DFT results

formula; symmetry; functional; remark; result
F12Na6Zn; #148; HSE06; -; calculated energy gap 0.71 eV
P-4m2 Si3Ge(110) [diamond structure (100)] on R-3 BiI3(0001); -; r²SCAN+rVV10 with HSE06 band edges; this method missed its lab check; conduction band offset of Si3Ge with respect to BiI3 0.55 eV